Simulation summary

HSE06 predicts that ordered Ba1.5Sr0.5Ca2Bi2S [Amm2, no. 38] has an average Ba nearest-neighbor distance of 3.162 Å.